First-principles data

Q: What does r²SCANh, of the electrons alone, at long wavelengths give for Al3GaLiP3Se2 (#36)?
A: The birefringence Δn is 0.162 and the refraction index is 2.478.

Task: estimate the r²SCAN+U, of the electrons alone, at long wavelengths result for ordered W0.5Mo0.5O3 (#2).
Answer: birefringence Δn 0.381 and refraction index 2.293

Task: estimate the r²SCANh, of the electrons alone, at long wavelengths result for Sn5CdRh4NbSc4Li5 (#82).
Answer: birefringence Δn 0.002 and refraction index 4.675

Task: estimate the HSE06, of the electrons alone, at long wavelengths result for MoO3 (#159).
Answer: birefringence Δn 0.157 and refraction index 2.189
In the lab, MoO3 (Pnma) shows a refractive index of 2.3.

Task: estimate the r²SCAN, of the electrons alone, at long wavelengths result for Be4Ac3NdO10 (#1).
Answer: birefringence Δn 0.049 and refraction index 2.013

Task: estimate the r²SCAN, of the electrons alone, at long wavelengths result for TiO4Se (#15).
Answer: birefringence Δn 0.146 and refraction index 2.206

Task: estimate the B3LYP, of the electrons alone, at long wavelengths result for SnTi3O8 (#12).
Answer: birefringence Δn 0.372 and refraction index 1.997

Task: estimate the r²SCANh, of the electrons alone, at long wavelengths result for Ga2InN3 (#9).
Answer: birefringence Δn 0.012 and refraction index 2.411

Task: estimate the PBEsol+U, of the electrons alone, at long wavelengths result for CrTiNbO6 (P-421m).
Answer: birefringence Δn 0.169 and refraction index 2.683

Task: estimate the r²SCANh, of the electrons alone, at long wavelengths result for CaGeO3 wollastonite (P-1).
Answer: birefringence Δn 0.025 and refraction index 1.689

Task: estimate the r²SCAN, of the electrons alone, at long wavelengths result for LuB3O6 (#72).
Answer: birefringence Δn 0.036 and refraction index 1.761

Q: What does r²SCAN, of the electrons alone, at long wavelengths give for Sr4Hf3Si(BO3)8 (R-3)?
A: The birefringence Δn is 0.119 and the refraction index is 1.758.

Task: estimate the r²SCAN, of the electrons alone, at long wavelengths result for Mg5Sn3(CN2)2N6 (R-3m).
Answer: birefringence Δn 0.026 and refraction index 2.241

Q: What does r²SCAN, of the electrons alone, at long wavelengths give for Ti3Sr2O8 (#35)?
A: The birefringence Δn is 0.020 and the refraction index is 2.295.

Q: What does r²SCAN, of the electrons alone, at long wavelengths give for Ba3SiO (#176)?
A: The birefringence Δn is 0.556 and the refraction index is 3.464.

Task: estimate the r²SCANh, of the electrons alone, at long wavelengths result for KHI2 (#14).
Answer: birefringence Δn 0.282 and refraction index 1.707

Q: What does r²SCAN, of the electrons alone, at long wavelengths give for Re2TlKO8 (#31)?
A: The birefringence Δn is 0.024 and the refraction index is 1.749.

Task: estimate the r²SCANh, of the electrons alone, at long wavelengths result for MgGaC2N4F (#2).
Answer: birefringence Δn 0.468 and refraction index 1.781

Q: What does r²SCAN, of the electrons alone, at long wavelengths give for Hf3GeO8 (#121)?
A: The birefringence Δn is 0.078 and the refraction index is 2.126.

Q: What does HSE06, on the structure from r²SCAN, of the electrons alone, at long wavelengths give for BaGd2O4 (Pnma)?
A: The birefringence Δn is 0.037 and the refraction index is 1.987.

Q: What does HSE06+D3, of the electrons alone, at long wavelengths give for zinc-blende GaAs?
A: The birefringence Δn is 0.000 and the refraction index is 3.241.
Experimentally, it has a refractive index of 3.27 (single crystal, at 10600 nm).

Q: What does r²SCAN, of the electrons alone, at long wavelengths give for CdCaF4 (#141)?
A: The birefringence Δn is 0.002 and the refraction index is 1.550.

Q: What does r²SCAN, of the electrons alone, at long wavelengths give for wurtzite ZnO?
A: The birefringence Δn is 0.015 and the refraction index is 2.091.
In experiments on it, the size of the birefringence is 0.016 (zincite, at 589 nm, natural crystal, 99.63% ZnO) and the refractive index is 2.01 (at 633 nm).

Q: What does r²SCAN, of the electrons alone, at long wavelengths give for chalcopyrite CdSiAs2 (#122)?
A: The birefringence Δn is 0.018 and the refraction index is 3.373.

Q: What does r²SCAN, of the electrons alone, at long wavelengths give for Na2CaMg3Al2S8 (P1)?
A: The birefringence Δn is 0.018 and the refraction index is 1.915.

Q: What does HSE06, on the structure from r²SCAN+U, of the electrons alone, at long wavelengths give for MnSiO3 (P21/c)?
A: The birefringence Δn is 0.032 and the refraction index is 1.738.
Measurements on MnSiO3 (rhodonite, P-1) find a size of the birefringence of 0.014 (natural gem material) and a refractive index of 1.733 (at 589 nm).

Q: What does PBEsol, on the structure from r²SCAN, of the electrons alone, at long wavelengths give for TaSm6O12 (#148)?
A: The birefringence Δn is 0.443 and the refraction index is 2.909.

Task: estimate the r²SCAN, of the electrons alone, at long wavelengths result for AlScLa2O6 (#14).
Answer: birefringence Δn 0.040 and refraction index 2.132

Task: estimate the r²SCAN, of the electrons alone, at long wavelengths result for TiAl2O5 (#62).
Answer: birefringence Δn 0.059 and refraction index 1.942
Experiment gives TiAl2O5 (Cmcm) a refractive index of 2.025 (at 589 nm, least principal value).

Task: estimate the r²SCAN, of the electrons alone, at long wavelengths result for GaMgBaNaS4 (#82).
Answer: birefringence Δn 0.032 and refraction index 2.097

Task: estimate the r²SCAN, of the electrons alone, at long wavelengths result for Ca2Sr2Li2Ge2Te4Se3 (#166).
Answer: birefringence Δn 0.468 and refraction index 2.902

Q: What does r²SCAN, of the electrons alone, at long wavelengths give for rhombohedral AlBiO3?
A: The birefringence Δn is 0.061 and the refraction index is 2.338.